DD-PBE0 on HSE06 geometries gives a Hf_Zr-Y_Zr pair in monoclinic ZrO2 (charge +1, spin 1, about C1 symmetry, nucleus: Zr with 7 O at 2.09 to 2.18 Å, 2.18 Å from the atom with the most spin) (remark: the isotropic part is numerically unsure by about 3 MHz; the isotropic part lacks core polarization) a ⁹¹Zr isotropic hyperfine coupling constant of 12.0 MHz. DD-PBE0 on HSE06 geometries predicts that a C_O-C_O pair in ordered Hf0.5Zr0.5O2 (space group Pc) (polar orthorhombic phase, Hf and Zr in alternate (001) planes, charge +1, spin 1/2, on the O site with 2 Hf and 2 Zr at a mean 2.19 Å and the O site with 2 Hf and 2 Zr at a mean 2.19 Å, about C1 symmetry, nucleus: Zr with 5 O at 2.04 to 2.25 Å and 2 C at 2.24 to 2.27 Å, 2.24 Å from the atom with the most spin) (remark: hardly checked against measurements for such a metal; this charge is never the stable one; much of the isotropic part may be the PAW potential's error; the isotropic part is numerically unsure by about 3 MHz; the orbital term is left out, and may be large; the isotropic part lacks core polarization) has a ⁹¹Zr isotropic hyperfine coupling constant of 25.8 MHz.